DFT results

amorphous SiO2 with 4.1 OH/nm², Mo(CO)6 adsorbed on a full inhibitor layer of 1,2,4-triazole (bound by triazole + OH* → C2H2N3* + H2O; 3.4 per nm²), less one molecule per cell,, lateral cell area: 1.45 nm² by transition-state theory on optB88-vdW//r²SCAN+rVV10 (remark: not checked against measurements; one patch of a glass that a learned potential made; the slab has a lower form; with estimated vibrations) => Arrhenius desorption activation energy of the intact molecule at 250 °C 0.74 eV, log10(k_des/s⁻¹) for molecular desorption at 150 °C 7.5, log10(k_des/s⁻¹) for molecular desorption at 250 °C 9.3, log10(k_des/s⁻¹) for molecular desorption at 350 °C 10.4
gaseous SiBr2I2, N2 bath gas at 100 Pa, reactant at 10 Pa by unimolecular rate theory on ωB97M-V//PBE0-D3(BJ) (remark: this method missed its lab check on main-group rates) => log10 of the upper limit to the total single-step unimolecular decomposition rate in s⁻¹ at 100 °C -21.7, log10 of the upper limit to the total single-step unimolecular decomposition rate in s⁻¹ at 200 °C -14.2, log10 of the upper limit to the total single-step unimolecular decomposition rate in s⁻¹ at 300 °C -9.4, log10 of the upper limit to the total single-step unimolecular decomposition rate in s⁻¹ at 400 °C -6.1, lower-limit temperature for total one-step unimolecular decomposition at 0.01 s⁻¹ 600 °C
aqueous [Cu(C2H3O2)(H2O)], linear, singlet, ligand bound by 1 carboxyl O; ligand, in any protonation state: acetate by ωB97M-V/SMD//B3LYP-D4 with no outer waters => intrinsic atomic orbital (IAO) charge of the Cu atom 0.71 e, intrinsic atomic orbital charge on the acetate ligand -0.82 e, q_IAO(H2O ligand) 0.11 e, max q_IAO(H) 0.447 e
clean (110) surface of molybdenum, O atom (in C10H14CuO4; bonded to C, and to 2 Mo of the surface; O-C 1.32 Å, O-surface Mo 2.17 to 2.22 Å) of the adsorbed product of the step Cu(acac)2 → Cu(acac)* + acac*, coverage = 0.89/nm2 by r²SCAN ΔSCF on r²SCAN+rVV10 geometries (remark: not checked against measurements; the product may have lower forms) => ΔBE(O 1s) vs. O bonded to 2 H in gas-phase H2O, after adding the work function Φ of the adsorbate-free surface -3.07 eV, initial-state (IS) shift of the O 1s core-electron binding energy from that of O attached to 2 H in gaseous H2O, corrected by adding the adsorbate-free surface's work function 2.06 eV, relaxation contribution to the O 1s chemical shift relative to O bonded to 2 H in the free H2O molecule, after addition of the adsorbate-free substrate's work function -5.13 eV
an isolated pair of neutral As and Ag atoms, lowest electronic state found, spin-unrestricted by scalar-relativistic PBE0 (remark: unlike r2SCAN's) => net number of unpaired electrons at 0.3 Å 2
Ga2O3 in the amorphous phase, O atom (bonded to 3 Ga; 2.80 Å from the defect) at an O vacancy holding one H (charge +1; as H on metal; the missing O was bonded to 3 Ga; nearest metals Ga at 1.7 Å, Ga at 1.8 Å, Ga at 2.4 Å, Ga at 3.0 Å and Ga at 3.1 Å) by DFT (r2SCAN) (remark: not checked against measurements; a learned potential made the glass; includes a lasting rearrangement of the glass; without the cell's charged background, about 0.2 eV higher per unit of positive charge; with the core hole its sign may differ) => ΔEB(O 1s, initial state) with respect to the pristine-film O average 0.71 eV, initial-state O 1s core-level binding energy shift relative to the same atom in the defect-free structure 0.74 eV
argon–cobalt neutral-atom pair in isolation, pair potential normalized to the Coulomb repulsion of the bare nuclei, lowest electronic state obtained by scalar-relativistic r²SCAN (remark: not checked against measurements; r2SCAN's free Co atom has a configuration that isn't the lowest in CCSD(T)) => screening function at an interatomic distance of 0.8 Å 0.0187, screening function at an interatomic distance of 0.9 Å 0.0129, screening function at an interatomic distance of 1 Å 0.00924, screening function at an interatomic distance of 1.1 Å 0.00662, screening function at an interatomic distance of 1.2 Å 0.00475, screening function at an interatomic distance of 1.3 Å 0.00334
wurtzite GaN (P63mc, No. 186), Si-vacancy pair (SiGa–VGa), charge -1, spin 1/2, about C1 symmetry, nucleus: N with 4 Ga at 1.95 to 1.96 Å, 2.97 Å from the atom with the most spin by r²SCAN on HSE06 geometries => ¹⁴N nuclear quadrupole coupling constant 0.07 MHz, N↑ − N↓ in the atom's Voronoi cell 0.038 electrons
initially bare Au(100), after adsorbing 17.8 Br per nm², 1.34 nm² cell by r²SCAN+rVV10 (remark: a rebuilt layer, which a real surface needn't reach) => mean net atomic charge (Bader) before modification, surface Au that gains 1 added Br neighbors -0.05 e, q_Au from Bader analysis, averaged over surface Au with 1 bonded added Br, after modification 0.11 e, avg. Au-Au back bond length, surface before modification, intact bonds, surface Au with 1 added Br 2.888 Å, dbb(Au–Au), mean over intact back bonds, after modification, surface Au bonded to 1 added Br 2.851 Å
PtF2 adsorbed on Si-terminated PtSi(011) (axes b < a < c) by detailed balance with unit sticking on optB88-vdW//rev-vdW-DF2 (remark: the same calculation in rev-vdW-DF2 missed its lab check on binding energies; some starts fell apart, so it may be short-lived) => log10 of the rate constant for desorption in s⁻¹ at 200 °C -20.8, log10 of the rate constant for desorption in s⁻¹ at 300 °C -14.5, log10 of the rate constant for desorption in s⁻¹ at 400 °C -10.1
the asymmetric 33.6° grain boundary (-2 -13 5)/(-3 -3 2) (Σ33) in CsCl-type ScAl by DFT (r2SCAN) (remark: a lower structure may exist; may depend on the cell's size) => largest interstitial site radius, center to nearest nucleus 2.18 Å
interstitial N in a stack of orthorhombic Hf0.5Zr0.5O2 between TiN(111) electrodes, 1.4 Å from the electrode's outer plane at interface 1, 6.3×10¹³ per cm² by DFT (PBEsol) (remark: one site in one model; not checked against measurements) => defect formation energy at the electrode Fermi level, referenced to N2 molecules -3.75 eV
wurtzite AlN with Be on 4.17% of the cation sites and Ge on 4.17% of the cation sites, stress-free, one quasi-random Al44Be2Ge2N48 cell by DFT (PBEsol) => basal-plane static dielectric constant at fixed strain 8.47, static k value along c at fixed strain 10.00
CoSi (P213, No. 198), unsupported 0.66-nm-thick nanosheet with (100) faces, made, 12-atomic-layer slab, both surfaces Co/Si-terminated and cut 0.87 Å above the next Co/Si layer, ordered F adlayer on the top surface at 5.2 atoms/nm² by DFT (r2SCAN) (remark: magnetic here, unlike the bulk, perhaps spuriously; functionals differ widely on its moments) => DOS at EF per conductor atom 0.396 states/(eV atom)
gaseous ReO2, name: rhenium dioxide by ωB97X-D3(BJ) => q_Hirshfeld(Re) 0.66 e, Hirshfeld atomic charge of each O -0.33 e, Hirshfeld spin density on Re 2.80, Hirshfeld spin population on each O atom 0.10
Ge (Fd-3m, No. 227), hydrostatic tensile loading by DFT (r2SCAN) => smallest elastic wave modulus under an average linear strain of 12% 24.5 GPa
amorphous ternary oxide containing indium and zinc in a mole ratio of 1 to 3, In atom (bonded to 5 O at 2.13 to 2.22 Å), no defects, quench #1 by DFT (r2SCAN) (remark: such values missed their lab check, which had only other elements; a learned potential made the glass) => ¹¹⁵In quadrupole coupling C_Q (eQV_zz/h) 205 MHz, quadrupole asymmetry parameter η 0.39
amorphous HfO2 with 6.7 OH per nm², reaction O-H* + Hf(NMe2)4 → O-Hf(NMe2)3* + HNMe2 (Hf(NMe2)4 = tetrakis(dimethylamido)hafnium) at a full inhibitor layer of iodoethane (bound by EtI → C2H5* + I*; 1.7 per nm²), less one molecule per cell,, 1.19 nm² cell by HSE06-D3(BJ)//r²SCAN+rVV10 (remark: not checked against measurements; one patch of a glass that a learned potential made; other bonds change too) => saddle-point energy relative to the isolated reactants -1.24 eV, reaction barrier from the adsorbed state 0.48 eV, ΔE‡ shift of the TS level by the inhibitor (inhibited − uninhibited, best site on each) 0.81 eV, reaction energy before product desorption, relative to the separated reactants -2.45 eV, reaction energy to the fully separated products, referenced to the separated reactants -1.66 eV
As dangling bond (backed by one Al, one Ga and one In) near the interface of Al2O3 on As-terminated In0.5Ga0.5As(001), 1.0 Å into the In0.5Ga0.5As from interface 2, the lower As-terminated (001) face of In0.5Ga0.5As against Al2O3, total charge +1, reaction: As-H + H in a bond of the channel → bare As + H2 by HISS (remark: one path at one site in one model; the bonds that change differ from those named; not checked against measurements) => energy change of the reaction (products minus reactants) 1.59 eV
Ni_i in a-SiCN:H ([H] = 39 at.%), in the 0 charge state, mean over the most stable site of each cell by PBEsol on r²SCAN geometries (remark: not checked against measurements; the glass is a bond-switching model) => solution energy with bulk nickel as the reference state 1.41 eV, dissolution energy with respect to a free Ni atom -4.05 eV
4H-SiC(0001), with one H on each top Si atom, after replacing 1.0 H per nm² by F, lateral cell area of 0.98 nm² by r²SCAN+rVV10 (remark: from a provisional projection; on the hexagonally stacked one of this polytype's two terraces) => mean F-Si ICOHP for added F bonded to 1 Si -8.64 eV, ICOBI bond index of the F–Si bonds, averaged over added F with Si coordination number 1 0.65
the product complex of the gas-phase protolysis IrCp(CO)2 + HI → IrI(CO)2 + CpH, singlet by PBE0-D3(BJ)//ωB97X-D3(BJ) (remark: not checked against measurements) => ΔH_298 with respect to the isolated reactants -61.3 kJ/mol
CsGa7 (R-3m, No. 166), r2SCAN-relaxed structure by DFT (r2SCAN) => resistivity–mean free path product for transport along a, constant-λ approximation 35.7 ×10⁻¹⁶ Ω m², c-axis ρ₀λ figure of merit in the constant-mean-free-path approximation 202 ×10⁻¹⁶ Ω m², constant-mean-free-path ρλ (harmonic mean over the three principal axes) 49.2 ×10⁻¹⁶ Ω m²
amorphous ternary oxide containing indium and zinc in a mole ratio of 1 to 1, O atom (neighbours In at 2.02 Å (which has 4 O), In at 2.04 Å (5 O), In at 2.27 Å (6 O)), undefected host, quenched structure no. 2, broadening width 1 eV, energies corrected to reproduce the experimental peak in ZnO by r²SCAN with a full core hole (remark: such values missed their lab check; a learned potential made the glass) => oxygen K-edge XAS onset (0.25 Mb cross-section threshold) 530.83 eV, spectral centroid Ec of the oxygen K-edge absorption in the range 528 to 548 eV 538.22 eV, O K-edge XAS peak position (1st of 4 peaks) 532.4 eV, absorption peak position E_peak at the O K edge (peak 2 of 4) 536.9 eV, energy of the 3rd of 4 peaks in the O K-edge XAS spectrum 539.0 eV, O K-edge XANES peak energy (peak 4 of 4) 546.1 eV
gas-phase reaction As(SH)3 → As(SH)2 + SH by PBE0-D3(BJ) (remark: not checked against measurements) => bond dissociation energy at 298 K (as an enthalpy) 241.0 kJ/mol, reaction entropy at 298 K and 1 bar 158 J/(mol K)
nitrogen incorporated in place of oxygen in an amorphous oxide of In, Ga and Zn in the atomic ratio 4:1:1, O site, first-shell In at 2.14, 2.18, 2.24 and 2.40 Å in the undefected cell by DD-PBE0 (remark: a learned potential made the glass; not checked against measurements, and a related check on crystals missed; one site in one model) => energy of reaction of ½N2 with the oxygen vacancy of charge 0 to give a filled site of charge -1 (Fermi level at the bottom of the conduction band, negative if energetically favourable) 0.54 eV, energy of reaction of ½N2 with the oxygen vacancy of charge +2 to give a filled site of charge -1 (Fermi level at the bottom of the conduction band, negative if energetically favourable) -0.52 eV
aqueous conversion of [Ga(HO2)(OH)(H2O)4]⁺ (octahedral, singlet, ligand bound by 1 O, protonated at O) to [Ga(HO2)(OH)(H2O)3]⁺ (trigonal bipyramidal, singlet, ligand bound by 1 O, protonated at O), balanced by liquid water; ligand, in any protonation state: peroxide by r²SCAN-D4/SMD//B3LYP-D4 with no outer waters (remark: not checked against measurements) => standard free energy change ΔG° at 25 °C 14.9 kJ/mol
β-Si3N4(0001) with 6.0 OH and 6.0 NH per nm², tris(acetylacetonato)ruthenium adsorbed, 1.50 nm² cell by rev-vdW-DF2//r²SCAN+rVV10 (remark: not checked against measurements; a lower, reacted state exists; the slab has a lower form) => adsorption energy of the intact molecule, negative when bound -0.79 eV
bilayer of H-WSTe (Te-W-S from the bottom) on MoSe2 with its upper layer shifted 5/12 of the cell's long diagonal from AbA AcA stacking, sites lettered from the bottom, anions in capitals, strained to a common lattice, AbA BaB is at 1/3 by r²SCAN+rVV10 (remark: not checked against measurements) => total energy relative to the AbA BaB configuration 12.79 meV per unit cell, interlayer gap Δz between the interfacial atomic planes 3.491 Å, electrostatic potential offset between vacuum plateaus (top minus bottom) -1325.5 mV
InGaZnO4 in the amorphous phase, Ga atom (with a share of the trapped electrons; neighbours O at 1.92, 1.93 and 1.96 Å; nearest metal Zn at 2.49 Å; 1.6 Å from the defect) at an O vacancy holding one H (charge -1; as H on metal; the missing O was bonded to 2 Ga and 1 Zn; nearest metals Ga at 1.6 Å, Zn at 1.6 Å, Ga at 1.9 Å, Zn at 3.6 Å and Ga at 3.8 Å) by LAK ΔSCF on r²SCAN geometries (remark: not checked against measurements; a learned potential made the glass; metals trap two of the electrons, and in HSE06 such forms are almost never as stable as charge +1; includes a lasting rearrangement of the glass; without the cell's charged background, about 0.2 eV higher per unit of positive charge) => EB(Ga 2p) − ⟨EB(Ga 2p, defect-free film)⟩ -0.47 eV
rutile (TiO2), Ag dopant on a Ti site (AgTi), spin state with total moment 0 μB for defect charge +1 and 1 μB for defect charge 0 by DD-r²SCAN (remark: the same atoms are lower as another defect; depends on the cell's size; such values missed their lab check) => relaxation energy in charge state +1, from the equilibrium geometry of charge state 0 0.77 eV, Huang–Rhys S of the final charge state +1 after a vertical transition at the geometry of charge state 0 15, ħω_eff, charge state q = +1, along the +1/0 configuration coordinate 43 meV, relaxation energy in charge state 0, from the equilibrium geometry of charge state +1 0.87 eV, Huang–Rhys S of the final charge state 0 after a vertical transition at the geometry of charge state +1 16, ħω_eff, charge state q = 0, along the +1/0 configuration coordinate 46 meV
H loss from Si3H8* to form SiH3SiH2SiH2* and H* on the Si-terminated (112) facet of tetragonal-phase MoSi2 already carrying 16.9 Si adatoms per nm², simulation cell of 1.24 nm² in the surface plane by harmonic transition-state theory on r²SCAN+rVV10//rev-vdW-DF2 (remark: the same calculation in rev-vdW-DF2 missed its lab check on clean surfaces' barriers; the surface itself rearranges; the layer rearranges into a lower form than its reference; the layer has a lower arrangement that the search missed; counts from the reactant's rearranged layer) => log10 k_fwd (s⁻¹) at 200 °C 6.3, log10 k_fwd (s⁻¹) at 300 °C 7.3, log10 k_fwd (s⁻¹) at 400 °C 7.9, common logarithm of the rate constant of the back reaction in s⁻¹ per site, at 300 °C and unit coverages -5.3